DFT results

| Formula | Space group | System | Method | Result |
|---|---|---|---|---|
| KNaCd2Bi2 | P4mm | using the KNaMg2Bi2 cell parameters | r2SCAN meta-GGA | lowest zone-center optical phonon frequency (negative if imaginary) 20.79 1/cm |
| Sn2Ge7Si3 | P3m1 | - | SG4 | lowest zone-center optical phonon frequency (negative if imaginary) 30.83 1/cm |
| BaFCl | P4/nmm | using the EuFCl cell parameters | DFT (PBEsol) | lowest zone-center optical phonon frequency (negative if imaginary) 85.96 1/cm |
| Hf3ZrMo6Cr2 | R3m | - | MACE-MPA-0 (machine-learned potential) | lowest zone-center optical phonon frequency (negative if imaginary) 78.55 1/cm |
| Mo2Ru2CN | Pm | - | DFT (PBEsol) | lowest zone-center optical phonon frequency (negative if imaginary) 137.0 1/cm; λ 0.530; 300 K electron mean free path 4.129 nm |
| Cd8S6SeTe | R3m | -2% uniaxial strain along [0001] | r2SCAN meta-GGA | lowest zone-center optical phonon frequency (negative if imaginary) 16.78 1/cm |
| In3AlAs2Sb2 | P3m1 | +2% uniaxial strain along [0001], other dimensions held | DFT (PBEsol) | lowest zone-center optical phonon frequency (negative if imaginary) 28.32 1/cm |
| Ga4AlN4As | R3m | - | PET-OMAD-S (machine-learned potential) | lowest zone-center optical phonon frequency (negative if imaginary) 59.63 1/cm |